Simulation summary

Within rev-vdW-DF2 with HSE06 band edges, Cr on Al's site in InAlP2 (P-4m2) (with the pure elements as reservoirs) (remark: not checked against measurements) is found to have a formation energy (EF = Eg/2) of 2.03 eV and a ground-state defect charge for EF − EV = Eg/2 of 0.00 e.
SiF4 adsorbate on RuSi(110) in the CsCl structure, terminated by both Ru and Si, carrying 14.4 preadsorbed Si per nm² (supercell area of 0.97 nm²) was studied in r2SCAN+rVV10//rev-vdW-DF2 (remark: the same calculation in rev-vdW-DF2 missed its lab check on clean surfaces), where its chemisorption or physisorption energy (negative if bound) equals -0.27 eV and its ΔΔE_ads vs. clean surface (positive = weaker binding) equals 0.01 eV.
Within HSE06, V_As close to the interface of Al2O3 and As-terminated GaAs(001) (0.7 Å deep in GaAs, interface 1, top As-terminated GaAs(001)/Al2O3 interface) (remark: one site in one model; one charge is only metastable; the defect moves or rebonds away from this site; includes a wider rearrangement of the stack; this method missed its lab check) is found to have an energy of the +1/0 transition level relative to the valence-band edge of GaAs of -0.01 eV.
Within HSE06-D3(BJ)//r2SCAN+rVV10, the reaction Al-N-H* + SiH2I2 → Al-N-SiH2I* + HI (next cycle's ligand exchange; following N-H* + AlMe3 → N-AlMe2* + CH4 and then N-AlMe2* + NH3 → N-AlMe(NH2)* + CH4 and then N-AlMe(NH2)* + NH3 → N-Al(NH2)2* + CH4; the grafted Al is bonded to one N and two NH2 of the surface) on (0001)-oriented beta-Si3N4 with surface concentrations of 6.0 NH2/nm2 and 6.0 NH/nm2 (cell area 1.50 nm²) (remark: not checked against measurements) is found to have a reactant adsorption energy (negative if bound) of -1.90 eV, an energy of the separated products relative to the separated reactants of -0.30 eV, an E(separated products) − E(separated reactants) at the best site found of -0.40 eV, an energy of reaction with all products still adsorbed, relative to the isolated reactants of -1.79 eV and an energy required to desorb the gaseous product of 1.49 eV.
A Ba-for-Zn substitution (BaZn) in cubic ZnSe was studied in r2SCAN with HSE06 band edges + a polaron self-interaction correction (remark: may be too deep; the host's gap may be too narrow), where its (+1/0) defect level above the top of the valence band equals 0.35 eV and its (+1/0) defect level below the bottom of the conduction band equals 2.07 eV.
wurtzite GaN co-doped with Ca (8.33% of cation sites) and Zr (8.33% of cation sites) ((0001) film, +2% biaxial strain, one Ga40Ca4Zr4N48 SQS, lowest-barrier unconstrained switching path found, 48 f.u.) was studied in LDA (remark: not checked against measurements), where its ferroelectric switching barrier equals 81.0 meV per formula unit.
An O atom (bonded to 3 Ga at 1.84 to 1.92 Å; 1.3 Å into the β-Ga2O3 from the interface) in a stack of a-SiO2/(001) β-Ga2O3 heterostructure was studied in HSE06 ΔSCF (remark: atoms' shifts narrowly missed their lab check; one small model of the interface), where its O 1s binding energy shift with respect to the average peak position within the β-Ga2O3 equals 0.21 eV.
The band of the Si-H stretch of SiH bonded to three Si (2 modes per cell) beside the reacting site before the step Ge2H6(g) → GeH3* + GeH3* (at two bonded surface atoms (bare Ge and bare Ge)) on Si(110) with adsorbed H covering the rest of the surface (1.3 nm² surface cell) was studied in PBEsol, where its d_avg of the bonds involved in the stretching mode equals 1.510 Å.